Within r2SCAN+rVV10, Cu2YTe3 (space group No. 12) (remark: another defect is cheaper) is found to have a lowest energy change on exchanging the positions of two dissimilar atoms of 1.11 eV. Within DFT (r2SCAN), AgCd2AlS4 (space group I-42m) is found to have a lowest energy change on exchanging the positions of two dissimilar atoms of 0.37 eV. Within DFT (r2SCAN), CdPtSm (space group No. 189) is found to have a lowest energy change on exchanging the positions of two dissimilar atoms of 1.03 eV. Mg3Li2Si2 (space group No. 160) was studied in DFT (r2SCAN), where its lowest energy change on exchanging the positions of two dissimilar atoms equals -0.21 eV. AuAsSe (space group No. 62) was studied in DFT (r2SCAN), where its lowest energy change on exchanging the positions of two dissimilar atoms equals 0.87 eV. Within DFT (r2SCAN), SnZn2GeP4 (space group No. 82) is found to have a lowest energy change on exchanging the positions of two dissimilar atoms of 0.05 eV. kesterite ZnAg2GeS4 was studied in r2SCAN+rVV10, where its lowest energy change on exchanging the positions of two dissimilar atoms equals 0.57 eV. Within r2SCAN+rVV10, Cd2TeS (space group No. 8) (elements: metals) is found to have a lowest energy change on exchanging the positions of two dissimilar atoms of 3.48 eV. Cu2AgAsS4 (space group No. 121) was studied in DFT (r2SCAN), where its lowest energy change on exchanging the positions of two dissimilar atoms equals 0.21 eV. Al4FeY (space group No. 51) was studied in DFT (r2SCAN), where its lowest energy change on exchanging the positions of two dissimilar atoms equals 1.44 eV. Sn12Ni4Ba (space group No. 204) was studied in DFT (r2SCAN) (remark: another defect is cheaper), where its lowest energy change on exchanging the positions of two dissimilar atoms equals 1.83 eV. Cu3Ti (space group No. 129) was studied in DFT (r2SCAN), where its lowest energy change on exchanging the positions of two dissimilar atoms equals 0.59 eV. Within DFT (r2SCAN), Ga3CuAs2Te2 (space group No. 115) is found to have a lowest energy change on exchanging the positions of two dissimilar atoms of 0.67 eV. SnKAs (space group No. 186) was studied in DFT (r2SCAN), where its lowest energy change on exchanging the positions of two dissimilar atoms equals 1.17 eV. YMgFe4 (space group F-43m) was studied in DFT (r2SCAN), where its lowest energy change on exchanging the positions of two dissimilar atoms equals 0.35 eV. BeMgSi2P4 (space group No. 121) (elements: metals) was studied in r2SCAN+rVV10, where its lowest energy change on exchanging the positions of two dissimilar atoms equals 0.31 eV.